Calculated properties

Within r²SCAN, the (11-20) surface of Ga2NAs in R3m (3.6 Å thick layer) (remark: doubtful: it includes the strain energy of another functional's geometry) is found to have an E_surf of 0.21 J/m².
tungsten molybdenum silicide (W2MoSi6) in C222 was studied in PET-OMAD-S+D3(BJ) (machine-learned potential), where its Hill shear modulus equals 149.4 GPa, its Young's modulus (Voigt–Reuss–Hill average) equals 367.7 GPa, its Poisson's ratio (Hill) equals 0.231, its longitudinal sound speed in the polycrystalline material equals 6.863 km s⁻¹, its isotropic aggregate VS equals 4.061 km s⁻¹ and its Debye temperature from elastic wave velocities equals 571.4 K.